Calculated properties

Within PBEsol+DMFT, tetragonal NbWV<sub>2</sub>Ge<sub>2</sub> [No. 99] is found to have a maximum PM-phase persistent d-shell moment of 0.174 μ_B, a largest unscreened (instantaneous) d-shell local moment of 1.812 μ_B and a quasiparticle mass renormalization of 1.151.
BaNi2As2 [P-3m1] was studied in PBEsol+DMFT, where its maximum PM-phase persistent d-shell moment equals 0.063 μ_B, its largest unscreened (instantaneous) d-shell local moment equals 1.028 μ_B and its quasiparticle mass renormalization equals 1.250.
ZrIr2Fe [P4/mmm] was studied in PBEsol+DMFT, where its maximum PM-phase persistent d-shell moment equals 1.707 μ_B, its largest unscreened (instantaneous) d-shell local moment equals 2.292 μ_B and its quasiparticle mass renormalization equals 2.847.
Within PBEsol+DMFT, FeCo4Al3 [P4/mmm] is found to have a maximum PM-phase persistent d-shell moment of 2.518 μ_B and a largest unscreened (instantaneous) d-shell local moment of 2.746 μ_B.
tetragonal Ta<sub>3</sub>Mo<sub>2</sub> [No. 139] was studied in PBEsol+DMFT, where its maximum PM-phase persistent d-shell moment equals 0.086 μ_B, its largest unscreened (instantaneous) d-shell local moment equals 1.718 μ_B and its quasiparticle mass renormalization equals 1.051.
tetragonal FeNi<sub>2</sub>HgN [No. 123] (with the lattice vectors of FeNi<sub>2</sub>ZnN) was studied in PBEsol+DMFT, where its maximum PM-phase persistent d-shell moment equals 1.848 μ_B, its largest unscreened (instantaneous) d-shell local moment equals 2.300 μ_B and its quasiparticle mass renormalization equals 4.044.
Within PBEsol+DMFT, A15 Ti3Ir [Pm-3n] (+1.2% biaxial strain in the (001) plane) is found to have a maximum PM-phase persistent d-shell moment of 0.191 μ_B, a largest unscreened (instantaneous) d-shell local moment of 1.635 μ_B and a quasiparticle mass renormalization of 1.184.
monoclinic TaNbVN<sub>3</sub> [No. 8] was studied in PBEsol+DMFT, where its maximum PM-phase persistent d-shell moment equals 0.051 μ_B, its largest unscreened (instantaneous) d-shell local moment equals 1.669 μ_B and its quasiparticle mass renormalization equals 1.171.
Within PBEsol+DMFT, trigonal VMoAs<sub>2</sub> [No. 164] (with the lattice vectors of VMoP<sub>2</sub>) is found to have a maximum PM-phase persistent d-shell moment of 0.215 μ_B, a largest unscreened (instantaneous) d-shell local moment of 1.856 μ_B and a quasiparticle mass renormalization of 1.243.
Within PBEsol+DMFT, CrIr3 [Pm-3m] (+3% uniaxial strain along [111]) is found to have a maximum PM-phase persistent d-shell moment of 1.214 μ_B, a largest unscreened (instantaneous) d-shell local moment of 2.373 μ_B and a quasiparticle mass renormalization of 1.922.
Within PBEsol+DMFT, alpha-VIr [No. 65] (-2.4% strain applied along the [010] axis) is found to have a maximum PM-phase persistent d-shell moment of 0.272 μ_B, a largest unscreened (instantaneous) d-shell local moment of 1.838 μ_B and a quasiparticle mass renormalization of 1.313.
trigonal YZrPd<sub>2</sub>Sb<sub>2</sub> [No. 164] was studied in PBEsol+DMFT, where its maximum PM-phase persistent d-shell moment equals 0.000 μ_B, its largest unscreened (instantaneous) d-shell local moment equals 0.701 μ_B and its quasiparticle mass renormalization equals 1.006.
Within PBEsol+DMFT, YZnNiPb2 [I-4m2] is found to have a maximum PM-phase persistent d-shell moment of 0.042 μ_B, a largest unscreened (instantaneous) d-shell local moment of 0.930 μ_B and a quasiparticle mass renormalization of 1.154.
Within PBEsol+DMFT, 1T-VS2 [P-3m1] (+2.4% uniaxial strain along [11-20], other dimensions held) is found to have a maximum PM-phase persistent d-shell moment of 0.504 μ_B, a largest unscreened (instantaneous) d-shell local moment of 1.845 μ_B and a quasiparticle mass renormalization of 1.478.
Within PBEsol+DMFT, cubic RhAsSe [No. 198] (under 20 GPa) is found to have a maximum PM-phase persistent d-shell moment of 0.000 μ_B and a largest unscreened (instantaneous) d-shell local moment of 1.161 μ_B.
Within PBEsol+DMFT, trigonal KRhTe<sub>2</sub> [No. 164] is found to have a maximum PM-phase persistent d-shell moment of 0.000 μ_B and a largest unscreened (instantaneous) d-shell local moment of 1.127 μ_B.
TiAl3-type NbGa<sub>3</sub> (+0.8% strain applied along the [001] axis) was studied in PBEsol+DMFT, where its maximum PM-phase persistent d-shell moment equals 0.089 μ_B, its largest unscreened (instantaneous) d-shell local moment equals 1.713 μ_B and its quasiparticle mass renormalization equals 1.086.
Within PBEsol+DMFT, Ti3S2Se4 [P3m1] is found to have a maximum PM-phase persistent d-shell moment of 0.077 μ_B, a largest unscreened (instantaneous) d-shell local moment of 1.475 μ_B and a quasiparticle mass renormalization of 1.096.
Within PBEsol+DMFT, orthorhombic TaW<sub>2</sub>Ti [No. 44] is found to have a maximum PM-phase persistent d-shell moment of 0.120 μ_B, a largest unscreened (instantaneous) d-shell local moment of 1.589 μ_B and a quasiparticle mass renormalization of 1.046.
Within PBEsol+DMFT, ZnRhF6 [R-3] is found to have a maximum PM-phase persistent d-shell moment of 0.913 μ_B and a largest unscreened (instantaneous) d-shell local moment of 1.344 μ_B.
Within PBEsol+DMFT, tetragonal KRbRuS<sub>2</sub>Cl<sub>4</sub> [No. 119] is found to have a maximum PM-phase persistent d-shell moment of 0.000 μ_B and a largest unscreened (instantaneous) d-shell local moment of 1.479 μ_B.
Within PBEsol+DMFT, tetragonal Cs<sub>2</sub>SrMnI<sub>5</sub>Br [No. 107] is found to have a maximum PM-phase persistent d-shell moment of 4.873 μ_B and a largest unscreened (instantaneous) d-shell local moment of 4.886 μ_B.
tetragonal BaRh<sub>2</sub>B<sub>2</sub> [No. 139] was studied in PBEsol+DMFT, where its maximum PM-phase persistent d-shell moment equals 0.000 μ_B, its largest unscreened (instantaneous) d-shell local moment equals 1.217 μ_B and its quasiparticle mass renormalization equals 1.030.
Within PBEsol+DMFT, Y2RuSi [Amm2] is found to have a maximum PM-phase persistent d-shell moment of 0.000 μ_B, a largest unscreened (instantaneous) d-shell local moment of 1.460 μ_B and a quasiparticle mass renormalization of 1.045.
Within PBEsol+DMFT, tetragonal Cs<sub>2</sub>NiBr<sub>5</sub> [No. 107] is found to have a maximum PM-phase persistent d-shell moment of 1.045 μ_B and a largest unscreened (instantaneous) d-shell local moment of 1.399 μ_B.
Heusler VRu<sub>2</sub>Si (under 7.5 GPa) was studied in PBEsol+DMFT (remark: not the ground state), where its maximum PM-phase persistent d-shell moment equals 0.688 μ_B, its largest unscreened (instantaneous) d-shell local moment equals 1.897 μ_B and its quasiparticle mass renormalization equals 1.657.
VRh [Cmmm] was studied in PBEsol+DMFT, where its maximum PM-phase persistent d-shell moment equals 0.376 μ_B, its largest unscreened (instantaneous) d-shell local moment equals 1.895 μ_B and its quasiparticle mass renormalization equals 1.396.
L12 TaCo<sub>3</sub> [No. 221] (-0.75% (001) biaxial strain) was studied in PBEsol+DMFT, where its maximum PM-phase persistent d-shell moment equals 0.221 μ_B, its largest unscreened (instantaneous) d-shell local moment equals 1.437 μ_B and its quasiparticle mass renormalization equals 1.469.
Within PBEsol+DMFT, hexagonal Mo<sub>2</sub>Co<sub>3</sub>Ni [No. 187] is found to have a maximum PM-phase persistent d-shell moment of 0.520 μ_B, a largest unscreened (instantaneous) d-shell local moment of 1.758 μ_B and a quasiparticle mass renormalization of 1.834.
Within PBEsol+DMFT, orthorhombic PdIrGe<sub>2</sub> [No. 26] is found to have a maximum PM-phase persistent d-shell moment of 0.000 μ_B, a largest unscreened (instantaneous) d-shell local moment of 0.776 μ_B and a quasiparticle mass renormalization of 1.006.
Hf2Mn2Al3 [P6/mmm] was studied in PBEsol+DMFT (remark: not the ground state), where its maximum PM-phase persistent d-shell moment equals 3.054 μ_B and its largest unscreened (instantaneous) d-shell local moment equals 3.361 μ_B.
Within PBEsol+DMFT, monoclinic MgNi<sub>2</sub>O<sub>3</sub> [No. 12] is found to have a maximum PM-phase persistent d-shell moment of 1.878 μ_B and a largest unscreened (instantaneous) d-shell local moment of 1.908 μ_B.